First-principles data

Task: estimate the HSE06 on r2SCAN+rVV10 geometries result for Ti:Hf$_{0.5}$Zr$_{0.5}$O$_{2}$ in the non-polar Pbcn phase, 6.25% Ti on cation sites (0% biaxial strain relative to the polar phase's (001) plane, lowest-energy orientation for this phase, one Hf$_{15}$Zr$_{15}$Ti$_{2}$O$_{64}$ SQS cell) (remark: not checked against measurements).
Answer: computed E$_{gap}$ (counting any defect levels) 5.12 eV